LAK with a full core hole on r2SCAN geometries run on a-InGaZnO4 obtained at a quenching rate of 3 K ps⁻¹, O atom (neighbours Ga at 1.85 Å (which has 4 O), In at 2.02 Å (5 O), In at 2.13 Å (5 O)), defect-free quenched configuration #8, spectral broadening 1 eV, measured ZnO peak used as the energy calibration standard (remark: not checked against measurements; a learned potential made the glass) finished: O K-edge absorption cross section at the 1st of 3 peaks = 1.04 Mb, O K-edge XAS peak cross-section (peak 2 of 3) = 0.90 Mb, oxygen K-edge X-ray absorption cross section at peak 3 of 3 = 0.40 Mb
r2SCAN with half a core hole run on amorphous In-Zn oxide (In:Zn = 5:1), O atom (neighbours In at 1.99 Å (which has 5 O), In at 2.07 Å (5 O), In at 2.11 Å (5 O)), defect-free, quenched sample 2, 1 eV broadening, energy scale calibrated to ZnO's measured peak (remark: not checked against measurements; a learned potential made the glass) finished: O K-edge absorption cross section at the 1st of 4 peaks = 0.92 Mb, O K-edge XAS peak cross-section (peak 2 of 4) = 0.79 Mb, oxygen K-edge X-ray absorption cross section at peak 3 of 4 = 0.80 Mb, O K-edge XAS intensity at the top of peak 4 of 4 (as a cross section) = 0.48 Mb
LAK with a full core hole on r2SCAN geometries run on amorphous GaZnO_x (Ga/Zn = 2/1), O atom (neighbours Ga at 1.84 Å (which has 4 O), Ga at 1.87 Å (4 O), Ga at 1.88 Å (4 O)), defect-free quenched configuration #1, spectral broadening 1 eV, measured ZnO peak used as the energy calibration standard (remark: not checked against measurements; a learned potential made the glass) finished: O K-edge absorption cross section at the 1st of 3 peaks = 1.34 Mb, O K-edge XAS peak cross-section (peak 2 of 3) = 1.09 Mb, oxygen K-edge X-ray absorption cross section at peak 3 of 3 = 0.45 Mb
r2SCAN with a full core hole run on amorphous InZnO_x (In/Zn = 1/2), O atom (of a hydroxyl; neighbours Zn at 2.07 Å (which has 4 O), In at 2.16 Å (5 O), In at 2.20 Å (6 O); H at 0.966 Å; 0.97 Å from the defect) at interstitial H (charge +1; as a hydroxyl; nearest metals Zn at 2.5 Å, Zn at 2.6 Å, In at 2.6 Å, In at 2.6 Å and Zn at 2.8 Å), 1 eV broadening, energies calibrated against the measured ZnO peak (remark: not checked against measurements; a learned potential made the glass) finished: O K-edge absorption cross section at the 1st of 2 peaks = 1.14 Mb, O K-edge XAS peak cross-section (peak 2 of 2) = 0.96 Mb